| compound | symmetry | system | functional | remark | result |
|---|---|---|---|---|---|
| tetragonal Sr2MgIr4Ge3 | P-4m2 | - | r2SCAN | - | R(450 nm) 52 %; R(550 nm) 51 %; R(633 nm) 51 %; R(650 nm) 51 % |
| orthorhombic Ag3GaAl4 | Pmn2_1 | - | r2SCAN | - | CIELAB lightness L* 91; a* coordinate in CIELAB color space 0.00; CIE 1976 b* coordinate 1; CIELAB chroma C* 1 |
| Nb2SiS10 | P21212 | - | r²SCAN+rVV10 | - | in-plane me* 6.7 m_e; density of states effective mass for electrons 8.2 m_e; NC (300 K) 5.9e+20 per cm³; separation between the lowest conduction band and the next one of the same spin 0.01 eV; hole effective mass mp* 5.1 m_e; in-plane effective mass of holes 3.9 m_e |
| orthorhombic Pb6CdTeO10 | C222_1 | - | r2SCAN | - | hole effective mass along [001] 3.1 m_e; effective mass of holes in the a direction 4.1 m_e; effective mass of holes in the b direction 6.1 m_e |
| Tb2Os3Si5 | P4/mnc | 189Os Mössbauer spectrum | r2SCAN | - | site-averaged isomer shift δIS referenced to a ¹⁸⁹Ir source 0.28 mm/s |
| rhombohedral SrY(BO3)2 | R-3 | - | r2SCAN | - | ε″ (interband, 0.5 eV) 0.09; ε″ (interband, 0.75 eV) 0.50; ε″ (interband, 1 eV) 2.6; ε″ (interband, 1.25 eV) 3.6; ε″ (interband, 1.5 eV) 2.7; ε″ (interband, 2 eV) 0.99 |
| monoclinic BaZnWF7 | P2_1/c | - | r²SCAN+U | - | average Bader volume of Ba 23.9 Å^3; average Bader volume of Zn 8.5 Å^3; average Bader volume of W 13.6 Å^3; average Bader volume of F 13.4 Å^3 |
| orthorhombic AuInGeSe3 | Cmcm | - | r²SCAN + spin-orbit coupling | - | valence-band spin splitting 0.00 meV; VB spin-splitting coefficient α 0.00 eV Å; CB spin splitting 0.00 meV; conduction-band spin-splitting constant α 0.00 eV Å |
| ScWB4 | P6/mmm | - | r2SCAN | - | resistivity × MFP, worst axis 12.0 ×10⁻¹⁶ Ω m² |
| orthorhombic Ca5Sn2 | Ibam | - | r2SCAN | - | formation energy -0.60 eV per atom |
| monoclinic HgIn2Te2 | P2_1/m | - | r²SCAN+rVV10 | - | average Bader volume of Hg 32.2 Å^3; average Bader volume of In 22.2 Å^3; average Bader volume of Te 37.1 Å^3 |
| Y2Fe3Al9 | Cmcm | - | r2SCAN | - | V/N 16.2 A^3/atom |
| C15H17BrO3S | P-1 | - | r²SCAN+rVV10 | - | formation energy -0.20 eV per atom |
| tetragonal Cs2TeCl4F2 | I4/mmm | - | r²SCAN+rVV10 shifted to the HSE06 gap | - | static index of refraction (electronic only) 1.86; ε∞ 3.47; 589 nm refractive index 1.94; long-wavelength birefringence 0.255; birefringence value (Δn) at λ = 589 nm 0.332; νd 14 |
| monoclinic TlAgI3 | P2_1/m | - | r²SCAN+rVV10 | - | formation energy -0.33 eV per atom |
| orthorhombic Sr2VO4Cl | Pbcm | - | r2SCAN | - | K/μ 1.66; longitudinal sound velocity 5.11 km/s; shear-wave speed cs 2.95 km/s; mean sound velocity vm 3.28 km/s; θD 375 K; minimal lattice thermal conductivity (k_min) 0.90 W/(m·K) |
| monoclinic Ir4Sn3Ge | Pm | - | r2SCAN | - | DOS at EF with SOC 0.39 per eV per atom |
| tetragonal Rh4Pd5Si4 | I4/m | - | r2SCAN | - | V/N 13.8 A^3/atom |
| tetragonal CuAg2 | P4/nmm | - | r2SCAN | - | shortest Cu–Cu bond length 2.46 angstrom; NN Cu–Ag separation 2.69 angstrom; shortest Ag–Ag bond length 2.86 angstrom |
| Fe3PdN | Pm-3m | - | r2SCAN | metallic, and in good metals electrons carry most of the heat | electronic contribution to the thermal conductivity (WF law, PBEsol, 300 K) 24 W/(m·K); K/μ 4.37; longitudinal sound velocity 5.65 km/s; shear-wave speed cs 2.37 km/s; mean sound velocity vm 2.68 km/s; θD 354 K; minimal lattice thermal conductivity (k_min) 1.1 W/(m·K) |
| orthorhombic K2AgAuO4 | Amm2 | - | r2SCAN | - | effective electron mass in the a direction 0.60 m_e; electron effective mass along c 2.1 m_e; effective mass of electrons along the crystallographic b axis 5.0 m_e |
| cubic ScTaFe2 | Fm-3m | - | r2SCAN | - | R(450 nm) 53 %; R(550 nm) 51 %; R(633 nm) 52 %; R(650 nm) 52 % |
| MnRhGe | Ima2 | - | r2SCAN | metallic, and in good metals electrons carry most of the heat | K/μ 2.46; longitudinal sound velocity 5.25 km/s; shear-wave speed cs 2.70 km/s; mean sound velocity vm 3.02 km/s; θD 367 K; minimal lattice thermal conductivity (k_min) 0.99 W/(m·K) |
| hexagonal AmIrIn | P-62m | - | r2SCAN | - | Am-projected spin moment magnitude from a calculation with spin-orbit coupling 5.97 μ_B |